Simulation summary

crystal; method; computed smallest direct gap [eV]; measured
B1 SrS; GW (G0W0@PBEsol); 4.466; smallest direct gap 4.83 eV (NaCl type, single crystal, 2 K, direct gap at X point)